First-principles data

## SiO2/Si(001) stack (structure 3), Si atom (bonded to 1 O at 1.64 Å and 3 Si at 2.33 to 2.35 Å; 3.0 Å from the defect's centre; 2.4 Å into the Si from the interface) at a regular Si-Si bond with added H (charge -1; 0.5 Å into the Si from the interface) in a stack
r²SCAN ΔSCF on HSE06 geometries results
remark: atoms' shifts narrowly missed their lab check; one small model of the interface; the passivant doesn't stay bonded at the defect; the named bond stays whole, and another breaks; the frozen core made Si's shifts 12% too large in test molecules
Si 2p BE shift (zero at the mean line inside defect-free Si): 0.22 eV